Relaxed structures from a DFT study of an adlayer of acac on Al-terminated Ni2Al3(10-11)

They can include metastable forms and reference structures, such as a clean host or a free molecule. Learned potentials proposed many of the starting structures, and made any amorphous part.

A slab (Al96C5H7Ni48O2), relaxed in rev-vdW-DF2 with the first 80 atoms held:
158
Lattice="14.4624 0 0 -5.5086 13.3723 0 0 0 27.5" pbc="T T F"
Al 3.022 0.398 6
Al 11.372 2.069 6
Al 5.26 3.741 6
Al -0.852 5.412 6
Al 7.498 7.084 6
Al 1.386 8.755 6
Al 9.737 10.427 6
Al 3.625 12.099 6
Al 5.679 1.039 6.108
Al 8.526 1.554 6.054
Al -0.432 2.711 6.108
Al 2.414 3.226 6.054
Al 7.918 4.382 6.108
Al 10.764 4.897 6.054
Al 1.806 6.054 6.108
Al 4.652 6.569 6.054
Al 10.156 7.725 6.108
Al -1.46 8.24 6.054
Al 4.044 9.397 6.108
Al 6.891 9.912 6.054
Al -2.068 11.068 6.108
Al 0.779 11.583 6.054
Al 6.283 12.74 6.108
Al -5.333 13.255 6.054
Ni 1.365 1.507 7.418
Ni 9.716 3.178 7.418
Ni 3.604 4.85 7.418
Ni -2.508 6.521 7.418
Ni 5.842 8.193 7.418
Ni -0.27 9.864 7.418
Ni 8.081 11.536 7.418
Ni 1.969 13.207 7.418
Ni 10.133 0.478 7.528
Ni 4.022 2.149 7.528
Ni 12.372 3.821 7.528
Ni 6.26 5.492 7.528
Ni 0.148 7.164 7.528
Ni 8.498 8.835 7.528
Ni 2.386 10.507 7.528
Ni -3.725 12.178 7.528
Al 5.819 0.945 8.839
Al -0.292 2.617 8.839
Al 8.058 4.288 8.839
Al 1.946 5.96 8.839
Al 10.296 7.631 8.839
Al 4.184 9.303 8.839
Al -1.928 10.974 8.839
Al 6.423 12.646 8.839
Al 2.973 0.43 8.892
Al 8.477 1.587 8.946
Al 11.324 2.102 8.892
Al 2.365 3.258 8.946
Al 5.212 3.773 8.892
Al 10.716 4.929 8.946
Al -0.9 5.445 8.892
Al 4.604 6.601 8.946
Al 7.45 7.116 8.892
Al -1.508 8.273 8.946
Al 1.338 8.788 8.892
Al 6.843 9.944 8.946
Al 9.689 10.459 8.892
Al 0.73 11.616 8.946
Al 3.577 12.131 8.892
Al -5.381 13.287 8.946
Ni 10.275 0.383 10.257
Ni 4.163 2.054 10.257
Ni 12.514 3.726 10.257
Ni 6.402 5.397 10.257
Ni 0.29 7.069 10.257
Ni 8.64 8.74 10.257
Ni 2.529 10.412 10.257
Ni -3.583 12.083 10.257
Ni 12.932 1.025 10.366
Ni 6.82 2.696 10.366
Ni 0.708 4.368 10.366
Ni 9.058 6.04 10.366
Ni 2.946 7.711 10.366
Ni -3.166 9.383 10.366
Ni 5.185 11.054 10.366
Ni -0.927 12.726 10.366
Al 8.611 1.488 11.637
Al 10.85 4.843 11.642
Al -1.375 8.185 11.639
Al 6.964 9.857 11.639
Al -0.318 2.634 11.718
Al 2.496 3.16 11.699
Al 5.157 3.798 11.747
Al 8.024 4.316 11.733
Al 1.92 5.973 11.713
Al 4.737 6.506 11.667
Al 10.279 7.639 11.696
Al 4.162 9.325 11.717
Al -1.959 11.003 11.728
Al 0.862 11.548 11.652
Al 6.392 12.653 11.711
Al -5.245 13.196 11.665
Al 2.931 0.463 11.786
Al 5.763 0.994 11.78
Al 11.288 2.126 11.754
Al -0.948 5.475 11.771
Al 7.414 7.143 11.778
Al 1.301 8.819 11.758
Al 9.648 10.481 11.777
Al 3.546 12.152 11.775
Ni 13.068 0.92 13.136
Ni 3.093 7.616 13.145
Ni 7.038 2.571 13.173
Ni 9.677 3.226 13.233
Ni 0.845 4.27 13.195
Ni 9.232 5.923 13.198
Ni -2.997 9.258 13.179
Ni -0.33 9.903 13.243
Ni 5.38 10.916 13.23
Ni -0.761 12.659 13.23
Ni 1.284 1.559 13.293
Ni 3.505 4.891 13.284
Ni -2.616 6.595 13.282
Ni 5.752 8.232 13.29
Ni 7.988 11.585 13.278
Ni 1.894 13.258 13.279
Al 8.799 1.392 14.423
Al 5.393 3.883 14.388
Al 11.023 4.725 14.424
Al 9.965 7.855 14.415
Al -1.201 8.07 14.421
Al 7.286 9.635 14.385
Al 1.009 11.416 14.449
Al 2.889 0.204 14.523
Al 11.398 2.063 14.463
Al -0.497 2.731 14.494
Al 7.988 4.326 14.531
Al -0.854 5.41 14.482
Al 1.753 6.103 14.486
Al 4.743 6.473 14.507
Al 7.414 6.917 14.48
Al 1.406 8.746 14.472
Al 3.977 9.426 14.478
Al 9.846 10.566 14.482
Al -2.024 11.015 14.489
Al 3.637 12.073 14.483
Al 6.212 12.791 14.469
Al -5.248 13.185 14.496
Al 2.474 3.155 14.601
Al 5.778 1.002 14.723
O 4.957 2.508 15.512
C 3.633 2.462 16.179
O 5.6 0.118 16.378
C 3.382 1.01 16.549
C 4.409 0.108 16.916
H 2.45 0.876 17.111
H 3.918 4.387 17.152
C 3.71 3.338 17.421
H -0.977 11.407 17.455
C -1.358 12.355 17.87
H 2.75 3.314 17.96
H 4.506 2.988 18.103
H -2.422 12.253 18.116
H -0.794 12.548 18.798

A slab (Al96C10H14Ni48O4), relaxed in rev-vdW-DF2 with the first 80 atoms held:
172
Lattice="14.4624 0 0 -5.5086 13.3723 0 0 0 27.5" pbc="T T F"
Al 3.022 0.398 6
Al 11.372 2.069 6
Al 5.26 3.741 6
Al -0.852 5.412 6
Al 7.498 7.084 6
Al 1.386 8.755 6
Al 9.737 10.427 6
Al 3.625 12.099 6
Al 5.679 1.039 6.108
Al 8.526 1.554 6.054
Al -0.432 2.711 6.108
Al 2.414 3.226 6.054
Al 7.918 4.382 6.108
Al 10.764 4.897 6.054
Al 1.806 6.054 6.108
Al 4.652 6.569 6.054
Al 10.156 7.725 6.108
Al -1.46 8.24 6.054
Al 4.044 9.397 6.108
Al 6.891 9.912 6.054
Al -2.068 11.068 6.108
Al 0.779 11.583 6.054
Al 6.283 12.74 6.108
Al -5.333 13.255 6.054
Ni 1.365 1.507 7.418
Ni 9.716 3.178 7.418
Ni 3.604 4.85 7.418
Ni -2.508 6.521 7.418
Ni 5.842 8.193 7.418
Ni -0.27 9.864 7.418
Ni 8.081 11.536 7.418
Ni 1.969 13.207 7.418
Ni 10.133 0.478 7.528
Ni 4.022 2.149 7.528
Ni 12.372 3.821 7.528
Ni 6.26 5.492 7.528
Ni 0.148 7.164 7.528
Ni 8.498 8.835 7.528
Ni 2.386 10.507 7.528
Ni -3.725 12.178 7.528
Al 5.819 0.945 8.839
Al -0.292 2.617 8.839
Al 8.058 4.288 8.839
Al 1.946 5.96 8.839
Al 10.296 7.631 8.839
Al 4.184 9.303 8.839
Al -1.928 10.974 8.839
Al 6.423 12.646 8.839
Al 2.973 0.43 8.892
Al 8.477 1.587 8.946
Al 11.324 2.102 8.892
Al 2.365 3.258 8.946
Al 5.212 3.773 8.892
Al 10.716 4.929 8.946
Al -0.9 5.445 8.892
Al 4.604 6.601 8.946
Al 7.45 7.116 8.892
Al -1.508 8.273 8.946
Al 1.338 8.788 8.892
Al 6.843 9.944 8.946
Al 9.689 10.459 8.892
Al 0.73 11.616 8.946
Al 3.577 12.131 8.892
Al -5.381 13.287 8.946
Ni 10.275 0.383 10.257
Ni 4.163 2.054 10.257
Ni 12.514 3.726 10.257
Ni 6.402 5.397 10.257
Ni 0.29 7.069 10.257
Ni 8.64 8.74 10.257
Ni 2.529 10.412 10.257
Ni -3.583 12.083 10.257
Ni 12.932 1.025 10.366
Ni 6.82 2.696 10.366
Ni 0.708 4.368 10.366
Ni 9.058 6.04 10.366
Ni 2.946 7.711 10.366
Ni -3.166 9.383 10.366
Ni 5.185 11.054 10.366
Ni -0.927 12.726 10.366
Al 4.729 6.515 11.635
Al 0.858 11.513 11.624
Al 2.919 0.456 11.742
Al 5.781 0.961 11.72
Al 8.617 1.496 11.66
Al 2.497 3.153 11.662
Al 8.041 4.294 11.691
Al 10.851 4.83 11.69
Al -0.954 5.472 11.74
Al 1.916 5.991 11.733
Al 10.273 7.653 11.714
Al -1.377 8.194 11.666
Al 4.164 9.301 11.69
Al 6.984 9.855 11.662
Al 6.402 12.67 11.726
Al -5.247 13.206 11.718
Al 11.27 2.139 11.774
Al -0.343 2.656 11.767
Al 5.173 3.8 11.753
Al 7.398 7.146 11.771
Al 1.308 8.809 11.774
Al 9.648 10.5 11.774
Al -1.979 11.027 11.773
Al 3.539 12.153 11.756
Ni 6.949 2.592 13.122
Ni 0.888 4.268 13.136
Ni 5.316 10.943 13.12
Ni 13.064 0.972 13.222
Ni 3.557 4.883 13.241
Ni 9.184 5.932 13.158
Ni 3.138 7.575 13.225
Ni -3.022 9.329 13.186
Ni -0.686 12.582 13.179
Ni 1.916 13.249 13.229
Ni 1.266 1.548 13.301
Ni 9.604 3.244 13.288
Ni -2.586 6.542 13.251
Ni 5.726 8.26 13.282
Ni -0.349 9.895 13.272
Ni 8.033 11.583 13.288
Al 3.145 0.518 14.375
Al 7.748 4.474 14.428
Al -0.725 5.558 14.384
Al 5.034 6.304 14.379
Al 3.863 9.526 14.41
Al 1.148 11.336 14.375
Al 5.734 0.992 14.516
Al 8.594 1.49 14.489
Al 11.204 1.882 14.498
Al 2.535 3.139 14.491
Al 5.195 3.59 14.453
Al 1.87 5.996 14.529
Al 7.582 7.221 14.476
Al 10.186 7.681 14.468
Al -1.376 8.14 14.504
Al 1.306 8.593 14.472
Al 6.981 9.84 14.48
Al 9.616 10.235 14.503
Al 3.723 12.232 14.457
Al 6.299 12.677 14.489
Al 10.807 4.828 14.577
Al -0.366 2.691 14.703
Al -1.956 11.018 14.692
Al -5.295 13.209 14.681
O -1.174 4.187 15.515
O -2.776 12.499 15.482
C 11.958 4.154 16.168
C -4.075 12.46 16.198
O -0.598 1.764 16.343
O -2.135 10.087 16.336
C 11.679 2.715 16.547
C -4.339 11.005 16.544
C 12.67 1.776 16.887
C -3.323 10.087 16.891
H 10.736 2.597 17.093
H -2.151 6.066 17.132
H 9.194 10.873 17.111
H 1.815 0.968 17.232
H 11.133 7.992 17.35
C 12.043 5.033 17.409
H 7.208 13.056 17.39
C -3.887 13.282 17.467
C 12.367 0.639 17.817
C -3.586 8.951 17.83
H 11.071 5.058 17.926
H 11.296 0.566 18.041
H -1.655 4.653 18.11
H -3.037 12.884 18.05
H -4.791 13.242 18.09
H 9.833 8.921 18.167
H -2.924 9.058 18.706
H 12.916 0.799 18.761

A slab (Al96C10H14Ni48O4), relaxed in rev-vdW-DF2 with the first 80 atoms held:
172
Lattice="14.4624 0 0 -5.5086 13.3723 0 0 0 27.5" pbc="T T F"
Al 3.022 0.398 6
Al 11.372 2.069 6
Al 5.26 3.741 6
Al -0.852 5.412 6
Al 7.498 7.084 6
Al 1.386 8.755 6
Al 9.737 10.427 6
Al 3.625 12.099 6
Al 5.679 1.039 6.108
Al 8.526 1.554 6.054
Al -0.432 2.711 6.108
Al 2.414 3.226 6.054
Al 7.918 4.382 6.108
Al 10.764 4.897 6.054
Al 1.806 6.054 6.108
Al 4.652 6.569 6.054
Al 10.156 7.725 6.108
Al -1.46 8.24 6.054
Al 4.044 9.397 6.108
Al 6.891 9.912 6.054
Al -2.068 11.068 6.108
Al 0.779 11.583 6.054
Al 6.283 12.74 6.108
Al -5.333 13.255 6.054
Ni 1.365 1.507 7.418
Ni 9.716 3.178 7.418
Ni 3.604 4.85 7.418
Ni -2.508 6.521 7.418
Ni 5.842 8.193 7.418
Ni -0.27 9.864 7.418
Ni 8.081 11.536 7.418
Ni 1.969 13.207 7.418
Ni 10.133 0.478 7.528
Ni 4.022 2.149 7.528
Ni 12.372 3.821 7.528
Ni 6.26 5.492 7.528
Ni 0.148 7.164 7.528
Ni 8.498 8.835 7.528
Ni 2.386 10.507 7.528
Ni -3.725 12.178 7.528
Al 5.819 0.945 8.839
Al -0.292 2.617 8.839
Al 8.058 4.288 8.839
Al 1.946 5.96 8.839
Al 10.296 7.631 8.839
Al 4.184 9.303 8.839
Al -1.928 10.974 8.839
Al 6.423 12.646 8.839
Al 2.973 0.43 8.892
Al 8.477 1.587 8.946
Al 11.324 2.102 8.892
Al 2.365 3.258 8.946
Al 5.212 3.773 8.892
Al 10.716 4.929 8.946
Al -0.9 5.445 8.892
Al 4.604 6.601 8.946
Al 7.45 7.116 8.892
Al -1.508 8.273 8.946
Al 1.338 8.788 8.892
Al 6.843 9.944 8.946
Al 9.689 10.459 8.892
Al 0.73 11.616 8.946
Al 3.577 12.131 8.892
Al -5.381 13.287 8.946
Ni 10.275 0.383 10.257
Ni 4.163 2.054 10.257
Ni 12.514 3.726 10.257
Ni 6.402 5.397 10.257
Ni 0.29 7.069 10.257
Ni 8.64 8.74 10.257
Ni 2.529 10.412 10.257
Ni -3.583 12.083 10.257
Ni 12.932 1.025 10.366
Ni 6.82 2.696 10.366
Ni 0.708 4.368 10.366
Ni 9.058 6.04 10.366
Ni 2.946 7.711 10.366
Ni -3.166 9.383 10.366
Ni 5.185 11.054 10.366
Ni -0.927 12.726 10.366
Al 8.614 1.487 11.628
Al 10.853 4.863 11.646
Al -1.372 8.173 11.628
Al 0.868 11.55 11.647
Al 11.288 2.132 11.742
Al -0.314 2.632 11.713
Al 2.494 3.156 11.696
Al 8.035 4.316 11.722
Al 1.922 5.966 11.7
Al 4.738 6.506 11.673
Al 1.302 8.819 11.742
Al 4.162 9.318 11.712
Al 6.971 9.842 11.696
Al -1.951 11.002 11.722
Al 6.399 12.652 11.7
Al -5.248 13.192 11.673
Al 2.93 0.46 11.795
Al 5.759 0.991 11.769
Al 5.159 3.798 11.756
Al -0.94 5.471 11.764
Al 7.407 7.146 11.795
Al 10.236 7.677 11.769
Al 9.636 10.484 11.756
Al 3.537 12.157 11.764
Ni 13.059 0.931 13.111
Ni 7.031 2.567 13.145
Ni 3.073 7.617 13.11
Ni -2.954 9.253 13.145
Ni 9.686 3.22 13.213
Ni 0.844 4.263 13.191
Ni 9.22 5.972 13.217
Ni -0.3 9.907 13.213
Ni 5.321 10.949 13.191
Ni -0.765 12.658 13.218
Ni 1.274 1.54 13.298
Ni 3.495 4.892 13.275
Ni -2.591 6.58 13.266
Ni 5.751 8.226 13.298
Ni 7.972 11.578 13.275
Ni 1.886 13.267 13.266
Al 8.797 1.396 14.404
Al 11.4 2.071 14.449
Al 5.414 3.933 14.395
Al 10.987 4.741 14.437
Al -1.189 8.082 14.404
Al 1.415 8.757 14.449
Al 9.89 10.618 14.396
Al 1.001 11.427 14.437
Al 2.852 0.145 14.531
Al -0.497 2.723 14.483
Al 8.004 4.292 14.486
Al -0.861 5.395 14.475
Al 1.739 6.111 14.463
Al 4.671 6.507 14.527
Al 7.329 6.83 14.53
Al 3.98 9.409 14.483
Al -1.982 10.979 14.486
Al 3.616 12.08 14.475
Al 6.215 12.797 14.463
Al -5.314 13.193 14.527
Al 2.48 3.143 14.58
Al 6.956 9.829 14.58
Al 5.767 1.02 14.697
Al 10.243 7.705 14.697
O 4.959 2.527 15.492
O 9.436 9.212 15.492
C 3.636 2.47 16.159
C 8.112 9.155 16.159
O 5.606 0.133 16.354
O 10.081 6.817 16.355
C 3.388 1.018 16.534
C 7.862 7.702 16.531
C 4.416 0.118 16.896
C 8.891 6.802 16.894
H 2.459 0.887 17.102
H 3.909 4.397 17.131
H 6.933 7.571 17.098
H 8.386 11.08 17.134
C 3.708 3.347 17.402
H 9.025 4.728 17.438
C 8.184 10.03 17.403
H -0.995 11.409 17.413
C 8.637 5.675 17.849
C -1.344 12.361 17.848
H 2.749 3.318 17.942
H 7.224 10.001 17.943
H 4.507 3.001 18.084
H 7.572 5.566 18.09
H 8.982 9.682 18.085
H -2.402 12.276 18.124
H 9.193 5.874 18.78
H -0.748 12.533 18.76

A slab (Al96C10H14Ni48O4), relaxed in rev-vdW-DF2 with the first 80 atoms held:
172
Lattice="14.4624 0 0 -5.5086 13.3723 0 0 0 27.5" pbc="T T F"
Al 3.022 0.398 6
Al 11.372 2.069 6
Al 5.26 3.741 6
Al -0.852 5.412 6
Al 7.498 7.084 6
Al 1.386 8.755 6
Al 9.737 10.427 6
Al 3.625 12.099 6
Al 5.679 1.039 6.108
Al 8.526 1.554 6.054
Al -0.432 2.711 6.108
Al 2.414 3.226 6.054
Al 7.918 4.382 6.108
Al 10.764 4.897 6.054
Al 1.806 6.054 6.108
Al 4.652 6.569 6.054
Al 10.156 7.725 6.108
Al -1.46 8.24 6.054
Al 4.044 9.397 6.108
Al 6.891 9.912 6.054
Al -2.068 11.068 6.108
Al 0.779 11.583 6.054
Al 6.283 12.74 6.108
Al -5.333 13.255 6.054
Ni 1.365 1.507 7.418
Ni 9.716 3.178 7.418
Ni 3.604 4.85 7.418
Ni -2.508 6.521 7.418
Ni 5.842 8.193 7.418
Ni -0.27 9.864 7.418
Ni 8.081 11.536 7.418
Ni 1.969 13.207 7.418
Ni 10.133 0.478 7.528
Ni 4.022 2.149 7.528
Ni 12.372 3.821 7.528
Ni 6.26 5.492 7.528
Ni 0.148 7.164 7.528
Ni 8.498 8.835 7.528
Ni 2.386 10.507 7.528
Ni -3.725 12.178 7.528
Al 5.819 0.945 8.839
Al -0.292 2.617 8.839
Al 8.058 4.288 8.839
Al 1.946 5.96 8.839
Al 10.296 7.631 8.839
Al 4.184 9.303 8.839
Al -1.928 10.974 8.839
Al 6.423 12.646 8.839
Al 2.973 0.43 8.892
Al 8.477 1.587 8.946
Al 11.324 2.102 8.892
Al 2.365 3.258 8.946
Al 5.212 3.773 8.892
Al 10.716 4.929 8.946
Al -0.9 5.445 8.892
Al 4.604 6.601 8.946
Al 7.45 7.116 8.892
Al -1.508 8.273 8.946
Al 1.338 8.788 8.892
Al 6.843 9.944 8.946
Al 9.689 10.459 8.892
Al 0.73 11.616 8.946
Al 3.577 12.131 8.892
Al -5.381 13.287 8.946
Ni 10.275 0.383 10.257
Ni 4.163 2.054 10.257
Ni 12.514 3.726 10.257
Ni 6.402 5.397 10.257
Ni 0.29 7.069 10.257
Ni 8.64 8.74 10.257
Ni 2.529 10.412 10.257
Ni -3.583 12.083 10.257
Ni 12.932 1.025 10.366
Ni 6.82 2.696 10.366
Ni 0.708 4.368 10.366
Ni 9.058 6.04 10.366
Ni 2.946 7.711 10.366
Ni -3.166 9.383 10.366
Ni 5.185 11.054 10.366
Ni -0.927 12.726 10.366
Al 6.965 9.853 11.633
Al 0.86 11.554 11.642
Al 8.623 1.489 11.651
Al 11.288 2.143 11.735
Al 2.481 3.152 11.718
Al 5.151 3.794 11.732
Al 8.035 4.313 11.717
Al 10.862 4.847 11.688
Al 1.912 5.968 11.723
Al 4.737 6.503 11.662
Al 10.281 7.638 11.691
Al -1.369 8.181 11.659
Al 4.175 9.318 11.695
Al -1.951 11.008 11.715
Al 6.381 12.658 11.728
Al -5.234 13.204 11.66
Al 2.933 0.462 11.789
Al 5.758 0.988 11.777
Al -0.349 2.647 11.773
Al -0.956 5.479 11.775
Al 7.403 7.15 11.771
Al 1.302 8.822 11.761
Al 9.648 10.484 11.752
Al 3.544 12.149 11.775
Ni 13.087 0.888 13.126
Ni 7.015 2.591 13.109
Ni 3.097 7.623 13.129
Ni -3.027 9.291 13.107
Ni 9.686 3.245 13.234
Ni 0.799 4.256 13.232
Ni 9.199 5.951 13.178
Ni -0.331 9.918 13.241
Ni 5.377 10.918 13.22
Ni 8.012 11.547 13.23
Ni -0.744 12.642 13.237
Ni 1.288 1.571 13.319
Ni 3.526 4.873 13.267
Ni -2.61 6.6 13.288
Ni 5.727 8.247 13.294
Ni 1.905 13.269 13.28
Al 11.294 1.896 14.373
Al 5.397 3.866 14.358
Al 10.01 7.843 14.43
Al 3.857 9.505 14.415
Al 7.267 9.645 14.379
Al 1.135 11.346 14.402
Al 2.905 0.226 14.521
Al 8.673 1.511 14.479
Al 7.975 4.326 14.515
Al -0.75 5.633 14.503
Al 1.863 6.057 14.486
Al 4.749 6.468 14.493
Al 7.406 6.939 14.472
Al -1.378 8.203 14.49
Al 1.301 8.618 14.465
Al 9.835 10.535 14.455
Al -2.043 11.025 14.474
Al 3.736 12.218 14.473
Al 6.349 12.698 14.522
Al -5.24 13.153 14.476
Al 10.857 4.87 14.565
Al 5.787 0.952 14.726
Al -0.386 2.641 14.726
Al 2.458 3.191 14.68
O 4.98 2.474 15.46
O 12.383 2.808 15.531
C 3.687 2.453 16.187
C 11.898 4.056 16.165
O 5.603 0.093 16.393
O 0.388 3.214 16.371
C 3.396 1.001 16.54
C -1.348 4.858 16.562
C 4.409 0.088 16.921
C -0.098 4.317 16.903
H 2.456 0.89 17.095
H 10.205 3.063 17.104
H -1.605 5.776 17.101
H 4.093 4.33 17.222
H 1.804 5.224 17.339
C 11.083 3.666 17.391
C 3.892 3.27 17.454
H -0.974 11.392 17.48
C 0.824 5.064 17.818
H 10.716 4.568 17.904
C -1.375 12.339 17.876
H 4.751 2.876 18.028
H 11.695 3.079 18.1
H 2.996 3.219 18.087
H 0.407 6.034 18.115
H -2.445 12.23 18.091
H 0.999 4.457 18.722
H -0.842 12.545 18.82

A slab (Al96C10H14Ni48O4), relaxed in rev-vdW-DF2 with the first 80 atoms held:
172
Lattice="14.4624 0 0 -5.5086 13.3723 0 0 0 27.5" pbc="T T F"
Al 3.022 0.398 6
Al 11.372 2.069 6
Al 5.26 3.741 6
Al -0.852 5.412 6
Al 7.498 7.084 6
Al 1.386 8.755 6
Al 9.737 10.427 6
Al 3.625 12.099 6
Al 5.679 1.039 6.108
Al 8.526 1.554 6.054
Al -0.432 2.711 6.108
Al 2.414 3.226 6.054
Al 7.918 4.382 6.108
Al 10.764 4.897 6.054
Al 1.806 6.054 6.108
Al 4.652 6.569 6.054
Al 10.156 7.725 6.108
Al -1.46 8.24 6.054
Al 4.044 9.397 6.108
Al 6.891 9.912 6.054
Al -2.068 11.068 6.108
Al 0.779 11.583 6.054
Al 6.283 12.74 6.108
Al -5.333 13.255 6.054
Ni 1.365 1.507 7.418
Ni 9.716 3.178 7.418
Ni 3.604 4.85 7.418
Ni -2.508 6.521 7.418
Ni 5.842 8.193 7.418
Ni -0.27 9.864 7.418
Ni 8.081 11.536 7.418
Ni 1.969 13.207 7.418
Ni 10.133 0.478 7.528
Ni 4.022 2.149 7.528
Ni 12.372 3.821 7.528
Ni 6.26 5.492 7.528
Ni 0.148 7.164 7.528
Ni 8.498 8.835 7.528
Ni 2.386 10.507 7.528
Ni -3.725 12.178 7.528
Al 5.819 0.945 8.839
Al -0.292 2.617 8.839
Al 8.058 4.288 8.839
Al 1.946 5.96 8.839
Al 10.296 7.631 8.839
Al 4.184 9.303 8.839
Al -1.928 10.974 8.839
Al 6.423 12.646 8.839
Al 2.973 0.43 8.892
Al 8.477 1.587 8.946
Al 11.324 2.102 8.892
Al 2.365 3.258 8.946
Al 5.212 3.773 8.892
Al 10.716 4.929 8.946
Al -0.9 5.445 8.892
Al 4.604 6.601 8.946
Al 7.45 7.116 8.892
Al -1.508 8.273 8.946
Al 1.338 8.788 8.892
Al 6.843 9.944 8.946
Al 9.689 10.459 8.892
Al 0.73 11.616 8.946
Al 3.577 12.131 8.892
Al -5.381 13.287 8.946
Ni 10.275 0.383 10.257
Ni 4.163 2.054 10.257
Ni 12.514 3.726 10.257
Ni 6.402 5.397 10.257
Ni 0.29 7.069 10.257
Ni 8.64 8.74 10.257
Ni 2.529 10.412 10.257
Ni -3.583 12.083 10.257
Ni 12.932 1.025 10.366
Ni 6.82 2.696 10.366
Ni 0.708 4.368 10.366
Ni 9.058 6.04 10.366
Ni 2.946 7.711 10.366
Ni -3.166 9.383 10.366
Ni 5.185 11.054 10.366
Ni -0.927 12.726 10.366
Al 4.727 6.51 11.633
Al 0.861 11.522 11.627
Al 2.923 0.455 11.749
Al 5.787 0.965 11.725
Al 8.623 1.503 11.662
Al 11.276 2.143 11.749
Al 2.475 3.155 11.669
Al 8.044 4.296 11.691
Al 10.86 4.84 11.691
Al 1.911 5.979 11.727
Al 10.278 7.655 11.716
Al -1.373 8.203 11.667
Al 4.168 9.307 11.689
Al 6.98 9.849 11.661
Al 6.392 12.661 11.728
Al -5.237 13.191 11.687
Al -0.351 2.642 11.765
Al 5.166 3.796 11.76
Al -0.949 5.479 11.769
Al 7.401 7.146 11.772
Al 1.308 8.813 11.775
Al 9.646 10.49 11.762
Al -1.977 11.033 11.768
Al 3.539 12.155 11.756
Ni 6.962 2.597 13.139
Ni 5.32 10.949 13.137
Ni 13.094 0.883 13.166
Ni 0.804 4.259 13.202
Ni 9.194 5.939 13.16
Ni 3.14 7.588 13.198
Ni -3.021 9.348 13.181
Ni -0.688 12.596 13.19
Ni 1.937 13.27 13.245
Ni 1.271 1.546 13.287
Ni 9.619 3.264 13.285
Ni 3.539 4.878 13.254
Ni -2.568 6.558 13.266
Ni 5.724 8.255 13.282
Ni -0.343 9.927 13.264
Ni 8.024 11.552 13.253
Al 3.151 0.539 14.396
Al 11.273 1.9 14.392
Al 7.76 4.478 14.43
Al 5.019 6.311 14.38
Al 3.86 9.522 14.408
Al 1.156 11.355 14.379
Al 5.744 1.001 14.52
Al 8.646 1.507 14.498
Al 2.521 3.139 14.501
Al 5.196 3.597 14.465
Al -0.73 5.614 14.506
Al 1.863 6.039 14.477
Al 7.58 7.214 14.477
Al 10.183 7.693 14.466
Al -1.373 8.189 14.496
Al 1.302 8.613 14.477
Al 6.988 9.83 14.479
Al 9.614 10.238 14.491
Al 3.737 12.23 14.455
Al 6.334 12.682 14.534
Al 10.843 4.862 14.581
Al -5.264 13.151 14.581
Al -0.377 2.65 14.704
Al -1.961 11.055 14.69
O 12.387 2.821 15.521
O -2.776 12.533 15.529
C 11.919 4.067 16.172
C -4.109 12.465 16.174
O -2.129 10.104 16.319
O 0.39 3.173 16.359
C -1.305 4.857 16.55
C -4.339 11.015 16.553
C -0.069 4.274 16.902
C -3.319 10.098 16.877
H 10.237 3.08 17.138
H -1.541 5.772 17.107
H 9.195 10.869 17.117
H 1.635 1.026 17.15
H -3.279 7.997 17.31
C 11.126 3.672 17.411
H 1.886 5.012 17.396
C -4.069 13.348 17.415
C 0.878 4.959 17.84
C -3.573 8.943 17.797
H 10.778 4.573 17.94
H -5.04 13.312 17.934
H 11.747 3.074 18.103
H 0.54 5.967 18.111
H 9.84 8.881 18.111
H -3.284 13.004 18.114
H -2.935 9.06 18.69
H 0.963 4.351 18.757
